DFT results

electron-induced loss of a singly charged fluorine cation from gas-phase RuF5 leaving neutral RuF4 and 2 free electrons by PBE0-D3(BJ)//ωB97X-D3(BJ) (remark: not checked against measurements) -> 0 K thermochemical threshold energy 19.98 eV
the gas-phase dissociative ionization e⁻ + TaO2Br → TaO2⁺ + Br + 2 e⁻ by PBE0-D3(BJ)//ωB97X-D3(BJ) (remark: not checked against measurements) -> 0 K thermochemical threshold energy 12.61 eV
gas-phase reaction e + CrO2H2 → CrO2H⁺ + H + 2e with rearrangement of the fragment ion by r2SCAN-D4//ωB97X-D3(BJ) (remark: not checked against measurements; the double hybrid and the other functionals disagree) -> 0 K thermochemical threshold energy 10.07 eV
gas-phase dissociative ionization e⁻ + MoCp(CO) → MoCp⁺ + CO + 2 e⁻ by CCSD(T)//ωB97X-D3(BJ) (remark: not checked against measurements; some of this molecule's thresholds have a large triples correction; a ground state's spin is unsure) -> 0 K thermochemical threshold energy 8.04 eV
gas-phase dissociative ionization e⁻ + Hf(NH2)(NMe2) → Hf(NH2)⁺ + NMe2 + 2 e⁻ by PBE0-D3(BJ)//ωB97X-D3(BJ) (remark: not checked against measurements) -> 0 K thermochemical threshold energy 10.10 eV
gas-phase ion-pair formation e⁻ + SiMeCl3 → SiMeCl2⁺ + Cl⁻ + e⁻ by B2GP-PLYP-D3(BJ)//ωB97X-D3(BJ) (remark: not checked against measurements) -> 0 K thermochemical threshold energy 8.45 eV
gas-phase dissociative ionization e⁻ + Zr(NEt2)2 → Zr(NEt2)⁺ (rearranged) + NEt2 + 2 e⁻ by B2GP-PLYP-D3(BJ)//ωB97X-D3(BJ) (remark: not checked against measurements; a ground state's spin is unsure) -> 0 K thermochemical threshold energy 9.36 eV
fragmentation of gaseous Pd(PF3) into Pd⁻ and PF3 upon electron attachment by ωB97M-V//ωB97X-D3(BJ) (remark: not checked against measurements) -> 0 K thermochemical threshold energy 1.50 eV
the gas-phase dissociative electron attachment e⁻ + GeMeBr3 → GeBr3⁻ + CH3 by B2GP-PLYP-D3(BJ)//ωB97X-D3(BJ) (remark: not checked against measurements) -> 0 K thermochemical threshold energy -0.64 eV
gas-phase dissociative ionization e⁻ + PhCHO → Ph⁺ + HCO + 2 e⁻, parent molecule: benzaldehyde by B2GP-PLYP-D3(BJ)//ωB97X-D3(BJ) (remark: this method's mean absolute error is over its lab check's limit) -> 0 K thermochemical threshold energy 12.36 eV
the gas-phase dissociative electron attachment e⁻ + V(OH)4 → V(OH)3 + OH⁻ by ωB97M-V//ωB97X-D3(BJ) (remark: not checked against measurements) -> 0 K thermochemical threshold energy 2.06 eV
electron-induced loss of a singly charged bromine cation from gas-phase SnBrI3 leaving neutral SnI3 and 2 free electrons by ωB97M-V//ωB97X-D3(BJ) (remark: not checked against measurements) -> 0 K thermochemical threshold energy 14.52 eV
gas-phase dissociative ionization e⁻ + AlMe(tBu) → Al(tBu) + CH3⁺ + 2 e⁻ by B2GP-PLYP-D3(BJ)//ωB97X-D3(BJ) (remark: not checked against measurements) -> 0 K thermochemical threshold energy 11.64 eV
the gas-phase dissociative electron attachment e⁻ + SiFClI → SiFCl + I⁻ by CCSD(T)//ωB97X-D3(BJ) (remark: not checked against measurements) -> 0 K thermochemical threshold energy -1.74 eV
PO(g) + e⁻ → P(g) + O⁻(g) by r2SCAN-D4//ωB97X-D3(BJ) (remark: not checked against measurements) -> 0 K thermochemical threshold energy 4.60 eV
reaction Rh(NH2)2(g) + e⁻ → Rh(NH2)(g) + NH2⁺(g) + 2e⁻ by ωB97M-V//ωB97X-D3(BJ) (remark: not checked against measurements) -> 0 K thermochemical threshold energy 13.87 eV
CF⁻ production from C2F2 by gas-phase dissociative attachment (neutral fragment CF), parent molecule: difluoroacetylene by CCSD(T)//ωB97X-D3(BJ) (remark: not checked against measurements) -> 0 K thermochemical threshold energy 4.43 eV
BHI⁺ + I + 2e⁻ channel in electron ionization of gaseous BHI2 by B2GP-PLYP-D3(BJ)//ωB97X-D3(BJ) (remark: not checked against measurements) -> 0 K thermochemical threshold energy 10.73 eV
the gas-phase dissociative electron attachment e⁻ + GeH3(SH) → GeH3 + SH⁻ by B2GP-PLYP-D3(BJ)//ωB97X-D3(BJ) (remark: not checked against measurements) -> 0 K thermochemical threshold energy 1.10 eV
electron-impact ion-pair formation from gas-phase Au(NH3) giving NH3⁺ + Au⁻ by CCSD(T)//ωB97X-D3(BJ) (remark: not checked against measurements) -> 0 K thermochemical threshold energy 8.38 eV
dissociative electron capture by gaseous WCl5 to give WCl4 + Cl⁻ by PBE0-D3(BJ)//ωB97X-D3(BJ) (remark: not checked against measurements) -> 0 K thermochemical threshold energy -0.74 eV
dissociative electron capture by gaseous SeHF to give SeF + H⁻ by PBE0-D3(BJ)//ωB97X-D3(BJ) (remark: not checked against measurements) -> 0 K thermochemical threshold energy 2.40 eV
gas-phase dissociative electron attachment e⁻ + CrO2HEt → CrO2H⁻ + C2H5 by CCSD(T)//ωB97X-D3(BJ) (remark: not checked against measurements; some of this molecule's thresholds have a large triples correction) -> 0 K thermochemical threshold energy -0.14 eV
gas-phase dissociative ionization e⁻ + InH(NMe2) → In(NMe2) + H⁺ + 2 e⁻ by PBE0-D3(BJ)//ωB97X-D3(BJ) (remark: not checked against measurements) -> 0 K thermochemical threshold energy 14.69 eV